Calculated properties

Formula & Case & Method & Calculated bandgap [eV] \\
\hline
cubic perovskite Cl$_3$CsYb & ε = +2.4% along [110], all other strain components zero & HSE06 & 3.11 \\